Compound	Space group	System	Functional	Remark	Log10 of the equilibrium pairing constant (the pairs' concentration over the product of the lone atoms', all per host atom, in dilute solution at 100 °C)	Log10 of the equilibrium pairing constant (the pairs' concentration over the product of the lone atoms', all per host atom, in dilute solution at 400 °C)
Al	Fm-3m, No. 225	Cu_Al + O_i defect complex, supercell with 108 lattice sites	RPBE on rescaled r2SCAN geometries	not checked against measurements; may not be converged with the k-mesh; only an order of magnitude, with no vibrational entropy	1.5	1.4
Ru	P63/mmc	Al-Cl pair (Al on Ru's site and Cl off-centre on a vacant Ru site), 96-site supercell	DFT (r2SCAN)	not checked against measurements; may include binding to the vacancy beside Cl; the interaction reaches far, so further shells and periodic images may matter; only an order of magnitude, with no vibrational entropy	3.7	2.5
NiAl	Pm-3m, No. 221	off-center F_Ni paired with off-center O_Ni, CsCl structure, 108-atom host supercell	RPBE on rescaled r2SCAN geometries	not checked against measurements; may include binding to the vacancies beside the guests; the two sharing one site, which wasn't tried, may be lower; the interaction reaches far, so further shells and periodic images may matter; only an order of magnitude, with no vibrational entropy	13.1	7.3
NiSi	Pnma, No. 62	off-center N_Ni paired with off-center O_Ni, MnP structure, 96-atom host supercell	DFT (r2SCAN)	not checked against measurements; may include binding to the vacancies beside the guests; the two sharing one site, which wasn't tried, may be lower; the interaction reaches far, so further shells and periodic images may matter; only an order of magnitude, with no vibrational entropy	24.4	13.7